C12H14AgN3O3S in Pc by r2SCAN+rVV10 => nearest neighbours (N–H) 1.02 Å, nearest neighbours (C–H) 1.08 Å, nearest neighbours (C–N) 1.33 Å, nearest neighbours (C–C) 1.38 Å, nearest neighbours (O–S) 1.46 Å, nearest neighbours (Ag–N) 2.19 Å
FeV2O5 in Cmcm, #63 by r2SCAN+U => electron density of states mass 6.4 m_e, effective density of conduction states at 300 K 4.1e+20 per cm³, distance to the next conduction band of its spin 0.00 eV, hole mass 4.4 m_e, hole density of states mass 4.8 m_e, effective density of valence states at 300 K 2.6e+20 per cm³
Ni12IrZn3 in P4/mmm, #123 by DFT (r2SCAN) => elastic constant (C11) 277 GPa, elastic constant (C12) 165 GPa, elastic constant (C13) 175 GPa, elastic constant (C33) 263 GPa, elastic constant (C44) 133 GPa, elastic constant (C66) 130 GPa
HoPt4In in F-43m, #216 by DFT (r2SCAN) => electrons per atom (filled shells, In 5p) 1.9, band centre from the Fermi level (filled shells, In 5p) -4.29 eV
K2ThP2 in P-3m1, #164 by r2SCAN+rVV10 shifted to the HSE06 gap => theoretical onset above band gap 0.19 eV, onset of direct absorption at 10 per μm 2.03 eV, direct absorption at 589 nm 16 per μm, efficiency of an ideal solar cell 0.5 μm thick by direct absorption 21.3 %
Ca2Cu3AgSn4 in P-4m2 by DFT (r2SCAN) => electrons per atom (filled shells, Cu 3d) 9.8, band centre from the Fermi level (filled shells, Cu 3d) -3.24 eV, electrons per atom (filled shells, Ag 4d) 9.8, band centre from the Fermi level (filled shells, Ag 4d) -5.37 eV, electrons per atom (filled shells, Sn 5s) 1.6, band centre from the Fermi level (filled shells, Sn 5s) -7.45 eV
RbK3Na2Cl6 in C2/m, #12 by r2SCAN+rVV10 => formation energy -2.20 eV per atom
FeAl3 in Cmcm, #63 by DFT (r2SCAN) => nearest neighbours (Fe–Al) 2.37 Å
BaPd2In in P6_3/mmc, #194 by DFT (r2SCAN) => volume 26.1 Å³ per atom
YSc3C2S2 in P3m1, #156 by hybrid DFT (HSE06) => theoretical band gap 0.48 eV
La3Mg4Cu4 in Immm, #71 by DFT (r2SCAN) => absorption of a small sphere in water (400 to 700 nm) 23 μm²/μm³, absorption of a small sphere in water (700 to 1350 nm) 4.6 μm²/μm³
MnNb3Se6 in P6322 by DFT (r2SCAN) => shear modulus 44.5 GPa, Young's modulus 109 GPa, Poisson ratio 0.22, density 6.37 g/cm³, hydrostatic bulk modulus 61.8 GPa, universal anisotropy index 0.47
BaNi2Ga3 in Cmcm, #63 by DFT (r2SCAN) => field gradient Vzz (Ba) -14.3 ×10²¹ V/m², field gradient's asymmetry (Ba) 0.40, quadrupole coupling size (Ba) 81.7 MHz, highest NQR line (Ba) 41.9 MHz, field gradient Vzz (Ni) 1.45 ×10²¹ V/m², field gradient's asymmetry (Ni) 0.56
TlBa4Bi3O12 in C2/m by DFT (r2SCAN) => states at Fermi level with spin-orbit coupling 0.08 per eV per atom
Sc2NiZn16 in R3m by DFT (r2SCAN) => colour CIELAB (L*) 79, colour CIELAB (a*) 2, colour CIELAB (b*) -2, colour CIELAB (C*) 2
Cs2PoF6 in P-3m1, #164 by DFT (r2SCAN) => volume 20.7 Å³ per atom
C10H12CdN10O4S2 in P2_1/c, #14 by r2SCAN+rVV10 => mean Bader charge (Cd) 1.29 e, mean Bader charge (C) 0.73 e, mean Bader charge (O) -1.25 e, mean Bader charge (N) -0.65 e, mean Bader charge (H) 0.21 e, mean Bader charge (S) 0.17 e
CoAl5 in I4/mcm, #140 by DFT (r2SCAN) => nearest neighbours (Co–Al) 2.37 Å
Pt2Ag7Au2 in C2/m by DFT (r2SCAN) => colour CIELAB (L*) 82, colour CIELAB (a*) 1, colour CIELAB (b*) 4, colour CIELAB (C*) 4
Ca3HgI8 in R-3m by r2SCAN+rVV10 => field gradient Vzz (Ca) 0.27 ×10²¹ V/m², field gradient's asymmetry (Ca) 0.32, quadrupole coupling size (Ca) 0.267 MHz, highest NQR line (Ca) 0.057 MHz
AcScUO6 in P-31c, #163 by r2SCAN shifted to the HSE06 gap => onset of direct absorption at 1 per μm 4.21 eV, theoretical onset above band gap 0.24 eV, onset of direct absorption at 10 per μm 4.90 eV, direct absorption at 589 nm 0.00 per μm, efficiency of an ideal solar cell 0.5 μm thick by direct absorption 0.0 %
ScZr2TaC4 in P2/m, #10 by DFT (r2SCAN) => absorption of a small sphere in water (400 to 700 nm) 15 μm²/μm³, absorption of a small sphere in water (700 to 1350 nm) 6.4 μm²/μm³
PdVTe4 in Cm, #8 by r2SCAN+rVV10 => electrons per atom (filled shells, Pd 4d) 9.2, band centre from the Fermi level (filled shells, Pd 4d) -3.98 eV, electrons per atom (filled shells, V 3d) 3.9, band centre from the Fermi level (filled shells, V 3d) -1.80 eV, electrons per atom (filled shells, Te 5s) 1.9, band centre from the Fermi level (filled shells, Te 5s) -11.52 eV
Ba2FeCmO6 in Fm-3m, #225 by r2SCAN+U => states at Fermi level with spin-orbit coupling 0.19 per eV per atom